First-principles data

| compound | system | method | remark | result |
|---|---|---|---|---|
| Ga vacancy close to the interface between an amorphous HfO2 layer and the amorphous InGa3Zn2O8 beneath it | 3.0 Å into the amorphous InGa3Zn2O8 from interface 1 | hybrid DFT (HSE06) | one site in one model; the glass itself may hold the carrier; includes a wider rearrangement of the stack; this method missed its lab check | transition level above valence band of amorphous InGa3Zn2O8 (0/-3) 2.20 eV |
| missing O atom with S added, near the boundary of amorphous Al2O3 on amorphous InGa3Zn2O8 | 0.7 Å into the amorphous Al2O3 from interface 1 | DFT (r2SCAN) | one site in one model; a metastable level in HSE06; the glass itself may hold the carrier; includes a wider rearrangement of the stack; the same calculation in HSE06 missed its lab check | transition level above valence band of amorphous InGa3Zn2O8 (+1/0) 0.40 eV |